r2SCAN run on Be₂Ge₂As₃P [C2], 600 K finished: frequency below which heat is carried in 100 nm grains (50%) = 83 cm-1, frequency below which heat is carried in 100 nm grains (90%) = 149 cm-1
r²SCAN+U run on Rb₂Nb₆VCl₁₈ [R3̄], 600 K finished: frequency below which heat is carried in 100 nm grains (50%) = 33 cm-1, frequency below which heat is carried in 100 nm grains (90%) = 138 cm-1
r2SCAN run on GdPS₄ [I4₁/acd], 600 K finished: frequency below which heat is carried in 100 nm grains (50%) = 36 cm-1, frequency below which heat is carried in 100 nm grains (90%) = 74 cm-1
r2SCAN run on K2Nd2IrO7 [R-3c], at 300 K finished: frequency below which heat is carried in 100 nm grains (50%) = 53 cm-1, frequency below which heat is carried in 100 nm grains (90%) = 150 cm-1
r2SCAN run on Nd₄O₄Se₃ [Amm2], 300 K finished: frequency below which heat is carried in 100 nm grains (50%) = 72 cm-1, frequency below which heat is carried in 100 nm grains (90%) = 343 cm-1
r²SCAN+rVV10 run on CuGaTeSe [I2₁2₁2₁], 600 K finished: frequency below which heat is carried in 100 nm grains (50%) = 42 cm-1, frequency below which heat is carried in 100 nm grains (90%) = 89 cm-1
r²SCAN+rVV10 run on As₂Te₅ [C2/m], 300 K finished: frequency below which heat is carried in 100 nm grains (50%) = 44 cm-1, frequency below which heat is carried in 100 nm grains (90%) = 133 cm-1
r²SCAN+rVV10 run on Rb₂K₂HgSb₂ [R3̄m], 300 K finished: frequency below which heat is carried in 100 nm grains (50%) = 24 cm-1, frequency below which heat is carried in 100 nm grains (90%) = 59 cm-1
r2SCAN run on TmBi₂O₄I [P4/mmm], 600 K finished: frequency below which heat is carried in 100 nm grains (50%) = 70 cm-1, frequency below which heat is carried in 100 nm grains (90%) = 323 cm-1
r²SCAN+rVV10 run on MgZrCl₆ [P3̄1c], 300 K finished: frequency below which heat is carried in 100 nm grains (50%) = 45 cm-1, frequency below which heat is carried in 100 nm grains (90%) = 88 cm-1
r²SCAN+U run on BaMo2(P2O7)2 [C2/c], at 600 K finished: frequency below which heat is carried in 100 nm grains (50%) = 64 cm-1, frequency below which heat is carried in 100 nm grains (90%) = 305 cm-1
r²SCAN+rVV10 run on Rb₂PbThSe₄ [P2/m], 300 K finished: frequency below which heat is carried in 100 nm grains (50%) = 38 cm-1, frequency below which heat is carried in 100 nm grains (90%) = 104 cm-1
r²SCAN+rVV10 run on CsSm₂CuSe₄ [Cmcm], 300 K finished: frequency below which heat is carried in 100 nm grains (50%) = 43 cm-1, frequency below which heat is carried in 100 nm grains (90%) = 88 cm-1
r2SCAN run on Li₄TaN₃ [Ibca], 300 K finished: frequency below which heat is carried in 100 nm grains (50%) = 77 cm-1, frequency below which heat is carried in 100 nm grains (90%) = 323 cm-1
r²SCAN+rVV10 run on BaSrAg₂As₂ [P3̄m1], 300 K finished: frequency below which heat is carried in 100 nm grains (50%) = 56 cm-1, frequency below which heat is carried in 100 nm grains (90%) = 94 cm-1
r2SCAN run on Ba₄ZrO₆ [R3̄c], 600 K finished: frequency below which heat is carried in 100 nm grains (50%) = 56 cm-1, frequency below which heat is carried in 100 nm grains (90%) = 227 cm-1
r2SCAN run on (H3O)2KAlF6 [Pa-3], at 300 K finished: frequency below which heat is carried in 100 nm grains (50%) = 46 cm-1, frequency below which heat is carried in 100 nm grains (90%) = 223 cm-1
r²SCAN+U run on Ca₂CoTeO₆ [P2₁/c], 300 K finished: frequency below which heat is carried in 100 nm grains (50%) = 90 cm-1, frequency below which heat is carried in 100 nm grains (90%) = 217 cm-1
r²SCAN+rVV10 run on Mg₄MnTe₄S [I4̄], 300 K finished: frequency below which heat is carried in 100 nm grains (50%) = 37 cm-1, frequency below which heat is carried in 100 nm grains (90%) = 71 cm-1
r²SCAN+U run on CaNiP₂O₇ [P1̄], 600 K finished: frequency below which heat is carried in 100 nm grains (50%) = 104 cm-1, frequency below which heat is carried in 100 nm grains (90%) = 590 cm-1
r2SCAN run on SrBiCuOSe2 [P21/m], at 300 K finished: frequency below which heat is carried in 100 nm grains (50%) = 41 cm-1, frequency below which heat is carried in 100 nm grains (90%) = 539 cm-1
r²SCAN+rVV10 run on AuAsS [Pca2₁], 600 K finished: frequency below which heat is carried in 100 nm grains (50%) = 46 cm-1, frequency below which heat is carried in 100 nm grains (90%) = 95 cm-1
r2SCAN run on BeSnN2 [I-42d], at 300 K finished: frequency below which heat is carried in 100 nm grains (50%) = 107 cm-1, frequency below which heat is carried in 100 nm grains (90%) = 364 cm-1
r2SCAN run on Sr3Ga4O9 [P-1], at 300 K finished: frequency below which heat is carried in 100 nm grains (50%) = 50 cm-1, frequency below which heat is carried in 100 nm grains (90%) = 186 cm-1
r2SCAN run on Cs₂Ti(IO₃)₆ [R3̄], 300 K finished: frequency below which heat is carried in 100 nm grains (50%) = 36 cm-1, frequency below which heat is carried in 100 nm grains (90%) = 232 cm-1
r2SCAN run on Ga₄TiO₈ [C2/m], 300 K finished: frequency below which heat is carried in 100 nm grains (50%) = 117 cm-1, frequency below which heat is carried in 100 nm grains (90%) = 262 cm-1
r2SCAN run on Y₂InSbO₇ [Imma], 300 K finished: frequency below which heat is carried in 100 nm grains (50%) = 78 cm-1, frequency below which heat is carried in 100 nm grains (90%) = 364 cm-1
r2SCAN run on BaGd₂PtO₅ [P4/mbm], 600 K finished: frequency below which heat is carried in 100 nm grains (50%) = 76 cm-1, frequency below which heat is carried in 100 nm grains (90%) = 417 cm-1
r²SCAN+rVV10 run on BaLa₂MnSe₅ [I4/mcm], 300 K finished: frequency below which heat is carried in 100 nm grains (50%) = 41 cm-1, frequency below which heat is carried in 100 nm grains (90%) = 126 cm-1
r²SCAN+rVV10 run on Ca₄Sb₂Te [I4̄2d], 600 K finished: frequency below which heat is carried in 100 nm grains (50%) = 47 cm-1, frequency below which heat is carried in 100 nm grains (90%) = 126 cm-1
r2SCAN run on Sc2Ti2O7 [C2/m], at 300 K finished: frequency below which heat is carried in 100 nm grains (50%) = 94 cm-1, frequency below which heat is carried in 100 nm grains (90%) = 347 cm-1
r²SCAN+rVV10 run on PbBi₂Po₂S₂ [R3̄m], 300 K finished: frequency below which heat is carried in 100 nm grains (50%) = 30 cm-1, frequency below which heat is carried in 100 nm grains (90%) = 97 cm-1